Computed values

Compound; Symmetry; Theory; Mean atomic volume [Å³/atom]
Al3Ga2AsSb4; Cm; HSE06; 27.9
Cd2KRbAs2; P-3m1; r²SCAN; 31.0
Sr2NH; R-3m; PET-MAD-S 1.6 (machine-learned potential); 19.8
TiSiC2; P-4m2; PBEsol; 11.6
Ti3WCo2; P4/mmm; PBEsol; 13.7
Lu4Na4SeS7; R3m; r²SCAN; 21.9
Zn4Cd2STeSe4; Cm; r²SCAN; 25.1
Ni3CoB4; Cm; r²SCAN; 7.8
Rh5Fe4Mg; P4/mmm; r²SCAN; 13.7
Ca6Sc2N2Bi3Sb; C2; PET-OMat-S (machine-learned potential); 25.3
AlNi2Mg; Fm-3m; PBEsol; 12.5
Co7Ti5; P-3m1; PBEsol; 12.3